| formula | case | functional | remark | Cu 2p3/2 binding energy (referenced to the vacuum level of the adsorbate-free surface, calibrated to one measured line) [eV] |
|---|---|---|---|---|
| Cu2O(111) (clean surface) | surface Cu atom (bonded to O; 3.2 Å below the adsorbate-free surface's top heavy atom; one of 6 alike) beside reacted AlMe3 (split into CH3Al (on O), CH3 (on O) and CH3CuO (with CuO from the slab, with no bond to the surface)), at a coverage of 0.81/nm² | HSE06 ΔSCF on r²SCAN+rVV10 geometries | its lab check passed, but had no case like this; another termination may be more stable; the surface is metastable, as it has a lower form; includes a rearrangement of the slab; its calibration, in a metal, may not carry over; other products may be lower; less sure for a transition metal in a compound | 937.43 |